Computed values

We ran r²SCAN+rVV10 on CsSc6Te6Se3 (space group P-31m) and found that its cell volume per atom is 32.7 Å3/atom.

We ran r2SCAN on a (10-11) slab of Th2Cu3Ag (space group P6/mmm) and found that its γ_surf is 1.34 J/m².

When TiReB3 (space group Cmcm) is calculated with PBEsol, the E_f is -0.74 eV atom⁻¹.

We ran r2SCAN on VW4Pb (space group I4/mmm) (remark: the magnetic order is undecided) and found that its highest magnetic moment on any atom is 1.47 μB, its saturation magnetic polarisation Js is 0.00 T, its abs((N_↑ − N_↓)/(N_↑ + N_↓)) at EF is 0.00 % and its energy change from FM to the most stable non-FM ordering is -0.7 meV per magnetic atom.

We ran HSE06 on wurtzite silicon carbide and found that its calculated direct gap Eg^dir is 5.05 eV. In the lab, SiC (3C, F-43m) shows a smallest direct gap of 6.0 eV (298 K).

We ran r2SCAN on Hf2CuAl9 (space group P4/mmm) and found that its E_f is -0.27 eV atom⁻¹.

When YSn2Ge (space group Cmcm) is calculated with r2SCAN, the cell volume per atom is 24.6 Å3/atom.

We ran r²SCAN+U on trirutile nickel antimonate and found that its E_f is -1.62 eV atom⁻¹.

We ran r2SCAN on a (131) slab of CaLa4O6 (space group C2/m) and found that its γ_surf is 0.55 J/m².

When the (102) surface of La3SnC (space group Pnma) is calculated with r2SCAN, the γ_surf is 0.83 J/m².

We ran HSE06 on PaIrSi (space group F-43m) and found that its calculated bandgap is 0.76 eV.

We ran r2SCAN on the (11-20) surface of IrBe3 (space group P63/mmc) and found that its electron work function is 4.46 eV.